When Si on Ga's site next to a vacancy of In in InGaZnO4 in P2/m (Ga and Zn ordered in rows, charge -1, spin 1/2, on the In site with 6 O at a mean 2.19 Å, about C1 symmetry, nucleus: In with 6 O at 2.09 to 2.26 Å, 2.24 Å from the atom with the most spin) is calculated with PBEsol on HSE06 geometries, the indium-115 quadrupole coupling constant eQV_zz/h is 133 MHz and the site spin magnetisation (Voronoi-cell integration) is -0.005 electrons.
We ran PBEsol ΔSCF on r²SCAN+rVV10 geometries on a surface Si atom (bonded to 3 N, and to F of the adsorbate; 1.9 Å below the adsorbate-free surface's top heavy atom) beside reacted XeF2 (split into Xe (with no bond to the surface) and 2 × F (on Si)) on amorphous Si3N4 with 4.3 NH2 and 4.3 NH per nm² (coverage 0.86 per nm²) (remark: its lab check passed, but had no case like this; one small patch, and a learned potential made the glass; the surface is metastable, as it has a lower form; other products may be lower) and found that its Si 2p3/2 BE (vs. E_vac of the adsorbate-free surface, one-point calibration to experiment) is 106.14 eV and its ΔE_B(Si 2p3/2) relative to the substrate line is 1.03 eV.
When interstitial H near the interface of pseudomorphic Al0.25Ga0.75N on GaN(0001) (2.7 Å into the GaN from interface 1, the Ga face, (0001), of GaN against Al0.25Ga0.75N, bonded to 1 Ga + 1 N at charge +1, bonded to 3 Ga at charge -1) is calculated with DFT (r2SCAN) (remark: one site in one model; the same calculation in HSE06 missed its lab check), the (+1/-1) charge transition level above the VBM of GaN is 2.24 eV.
When the reaction CH3CH2OH* → CH2CH2OH* + H* on Ru(0001) precovered with 1.3 PhEt per nm² (1.59 nm² cell, PhEt: ethylbenzene) is calculated with r²SCAN+rVV10//rev-vdW-DF2 (remark: the same calculation in rev-vdW-DF2 missed its lab check on clean surfaces' barriers), the energy barrier for the surface reaction from the adsorbed initial state is 0.78 eV and the reverse activation energy relative to the separately adsorbed products is 0.98 eV.
We ran scalar-relativistic LDA on an isolated neutral Ba–Os atom pair (lowest potential curve found, separated-atom asymptote set to zero) (remark: not checked against measurements; lacks spin-orbit coupling, which matters here) and found that its pair interaction energy at an interatomic distance of 2 Å is -2.417 eV and its pair interaction energy at an interatomic distance of 2.2 Å is -3.822 eV.
We ran RPBE-D3//r²SCAN+rVV10 on HCl adsorbed on a free monolayer of WS2 (coverage 0.72 per nm², intact) (remark: not checked against measurements) and found that its adsorption energy, negative when adsorption is favourable is -0.19 eV.
We ran DFT (r2SCAN) on the Rh vacancy on Si-terminated B20 RhSi(110) (ideal cut, lowest-energy termination) (remark: not checked against measurements; a lower path may exist) and found that its Vineyard hopping prefactor ν, [001] direction is 31 THz and its modulus of the imaginary normal-mode frequency at the saddle-point configuration, jump along [001] is 3.2 THz.
When the etch step (*Si)SiCl3 + HCl(g) → *SiH + SiCl4(g) (HCl breaking the last Si-Si back bond; once the site has reacted with 2 Cl2) on Si0.5Ge0.5(100)(2×1) with one Cl per dimer atom (1.22 nm² slab cell) is calculated with RPBE//r²SCAN+rVV10 (remark: r2SCAN+rVV10 missed its lab check on barriers; a barrierless path may exist; a higher saddle may lie on the way; includes the strain of a crowded layer; one random arrangement of the alloy; other bonds change too; the saddle covers only a later part of the step; the saddle covers only part of the step), the energy barrier of the back reaction from the adsorbed products is 3.32 eV.
When N on O's site in monoclinic HfO2 in P21/c (on the O site with 3 Hf neighbours at a mean 2.08 Å, net spin 1 μB at charge 0 and 0 μB at charge -1, in a metastable form at charge -1) is calculated with DFT (r2SCAN) (remark: one charge is never the lowest (negative U)), the configuration coordinate displacement ΔQ for the 0/-1 transition is 2.71 amu^½ Å and the maximum ionic displacement between the 0 and -1 charge states is 0.13 Å.
We ran r²SCAN+rVV10 on 6-atom W nanocluster on bare Si-Co-Si-terminated CoSi2(111) (lowest-lying isomer found, unreacted with the support) (remark: this method missed its lab check; rests on an intact structure that is metastable against reacting with the surface) and found that its energy released per atom when isolated adatoms aggregate into the cluster (positive if exothermic) is -0.89 eV, its energy to remove one atom from the cluster as an isolated adatom is -1.12 eV, its energy per atom above the bulk-metal reference is 1.51 eV, its E_b/n relative to isolated gas-phase atoms (positive = bound) is 6.84 eV, its binding energy relative to separate adsorbed clusters of 4 and 2 atoms (positive if bound) is -0.05 eV and its binding energy relative to separate adsorbed clusters of 3 and 3 atoms (positive if bound) is 0.30 eV.
When the Al–Au complex (Al_{Si}–Au_{Si}) in diamond cubic elemental silicon in Fd-3m (overall spin moment 1 μB when the defect charge is +1, 2 μB when it is 0) is calculated with HISS (remark: the spin is unsure; the carrier changes its orbital on the way; such barriers missed their lab check, and real ones can be far lower), the Marcus barrier for hole capture in charge state 0 is 0.02 eV.
When electron-impact ion-pair formation from gas-phase SiH2(CF3) giving SiH(CF3)⁺ and H⁻ is calculated with PBE0-D3(BJ)//ωB97X-D3(BJ) (remark: not checked against measurements), the thermodynamic energy threshold E_thr at 0 K is 11.68 eV.
When loss of H⁺ from gas-phase GaH2(NH3)⁺ leaving neutral GaH(NH3) is calculated with ωB97M-V//ωB97X-D3(BJ) (remark: not checked against measurements), the reaction energy for dissociation at 0 K is 9.81 eV.
When the reaction Al(iPr-amd)(C2H5)2* → Al(iPr-amd)(C2H5)* + C2H5* on Al-terminated θ-CuAl2(001) (iPr-amd: N,N'-diisopropylacetamidinate) is calculated with RPBE//rev-vdW-DF2 (remark: this method puts whole depositions too far uphill), the energy change of the surface reaction, each species adsorbed on its own is -0.89 eV.
When the gas-phase reaction Ni(allyl)Cp + AlH(CH3)2 → NiHCp + Al(CH2CHCH2)(CH3)2 is calculated with r²SCAN-D4//ωB97X-D3(BJ) (remark: not checked against measurements; spin-contaminated), the singlet TS enthalpy at 298 K with respect to the isolated reactants (step 1 of 2) is 2.6 kJ mol⁻¹.
We ran B2GP-PLYP-D3(BJ)//ωB97X-D3(BJ) on gaseous SiF2(NH3) (name: amminedifluorosilicon) (remark: not checked against measurements) and found that its ionisation energy (vertical) is 8.72 eV and its IE_ad is 7.90 eV.
We ran DFT (r2SCAN) on an O atom (bonded to 2 Ga and 1 Zn; to 2 Ga and 2 Zn without the defect; 2.87 Å from the defect) at an O vacancy holding one H (charge -1; as H on metal; the missing O was bonded to 1 In, 1 Ga and 1 Zn; nearest metals Ga at 2.1 Å, Zn at 2.3 Å, Zn at 3.1 Å, In at 3.4 Å and Zn at 3.5 Å) in amorphous InGaZnO_x (In/Ga/Zn molar ratio 1/3/6) (remark: not checked against measurements; a learned potential made the glass; it may ionize in a larger cell; metals trap two of the electrons, and in HSE06 such forms are almost never as stable as charge +1; without the cell's charged background, about 0.2 eV higher per unit of positive charge; with the core hole its sign may differ) and found that its initial-state oxygen 1s core-electron binding energy minus its mean value in the film without defects is 0.05 eV and its O 1s binding energy shift without final-state effects, relative to the same atom in the absence of the defect is -0.41 eV.
When an In atom (neighbours O at 2.07, 2.11, 2.12, 2.18 and 2.19 Å; nearest metal In at 3.08 Å; 4.95 Å from the defect) at an O vacancy (charge +1; the missing O was bonded to 2 In and 2 Zn; nearest metals Zn at 2.2 Å, In at 2.2 Å, In at 2.3 Å, Zn at 2.5 Å and Zn at 3.5 Å) in amorphous InGaZnO_x (In/Ga/Zn molar ratio 2/1/1) is calculated with LAK on r²SCAN geometries (remark: a learned potential made the glass; it may ionize in a larger cell; this form is never the stable one in HSE06), the integrated s spin density within the atom's PAW sphere is 0.003 electrons, the atomic p spin population (PAW sphere) is 0.001 electrons and the atomic d spin population ρ_d within the PAW radius is 0.000 electrons.
When one N2 molecule in Si30C10O55H30 model of organosilicate glass (SiCOH) with a methyl-to-silicon ratio of 1:3 (most favorable site in one cell, center to nearest glass atom 2.51 Å before insertion, shortest contact after insertion 2.62 Å for N–H) is calculated with r²SCAN+rVV10 (remark: not checked against measurements; the glass is a bond-switching model; a structure isn't fully relaxed), the incorporation energy E_inc (free-gas reference, negative means bound) is -0.23 eV and the zero-point vibrational energy (ZPVE) correction to the solution energy is 0.02 eV.
When β-Ga2O3 (space group C2/m) doped with 1.6×10²¹ cm⁻³ Br (2.78% substitution on the O sublattice) (periodic array of neutral dopants, site beside 3 Ga (1 of them tetrahedral), at the undoped r2SCAN lattice, no spin-orbit coupling) is calculated with DFT (r2SCAN) (remark: not checked against measurements; forms that distort the whole host were lower), the electron–dopant coupling strength (RMS matrix element × cell volume, Δk = 0.67 Å⁻¹, 1.21 eV from the CB edge) is 55 eV Å³.
We ran PBEsol on r²SCAN+rVV10 geometries on a wurtzite Al0.67Sc0.33N(0001) film sandwiched between Ru-terminated RuAl(001) electrodes under short-circuit conditions (abrupt-interface single-domain slab with 8 cation planes, minority cations forming ordered zigzag chains, film lattice imposed in plane on CsCl-type RuAl) (remark: the same calculation in HSE06 missed its lab check; the electrode is strained by up to 5.5%) and found that its n-type Schottky barrier with polarisation pointing away from the interface is 1.15 eV, its n-type Schottky barrier with polarisation pointing towards the interface is 0.58 eV, its φ_Bp at the interface where P points from the electrode into the film is 1.52 eV and its p-type SBH (polarization into the interface) is 2.08 eV.
When an O atom (bonded to 4 Ga; 2.89 Å from the defect) at an O vacancy holding two H (charge 0; as two H on metals; the missing O was bonded to 3 Ga; nearest metals Ga at 1.6 Å, Ga at 1.8 Å, Ga at 2.7 Å, Ga at 2.8 Å and Ga at 3.4 Å) in amorphous Ga2O3 (a-Ga2O3) is calculated with DFT (r2SCAN) (remark: not checked against measurements; a learned potential made the glass; with the core hole its sign may differ), the initial-state oxygen 1s core-electron binding energy minus its mean value in the film without defects is 0.92 eV and the O 1s binding energy shift without final-state effects, relative to the same atom in the absence of the defect is 0.11 eV.
When wurtzite-structure AlN with 12.5% cation-site occupancy by germanium and 4.17% charge-compensating metal-site vacancies (0 GPa, one Al40Ge6N48 quasirandom supercell, spatially uniform +P to −P switching through P6_3/mmc) is calculated with DFT (LDA) (remark: the same calculation in r2SCAN+rVV10 missed its lab check; real films switch at far lower fields), the intrinsic coercive field from max. dE/dP along the path, forward switching is 27.0 MV/cm and the ideal coercive field from the steepest point of the switching energy profile, backward is 25.4 MV/cm.
We ran r²SCAN with HSE06 band edges on Se on the O site (Se_{O}) in B4 zinc(II) oxide (Δμ_i = 0 for all elements, relative to the elemental phases) (remark: not checked against measurements) and found that its formation energy with the Fermi level at midgap is 2.87 eV and its energetically most favorable charge state, Fermi level halfway between VBM and CBM is 0.00 e.